Zr4CuAuSe8 in F-43m was studied in GGA-PBE (remark: doubtful: it includes the strain energy of another functional's geometry), where its excess enthalpy over a mechanical mixture of Fd3̄m Zr₂CuSe₄ and Fd3̄m Zr₂AuSe₄ equals 4.828 meV atom⁻¹.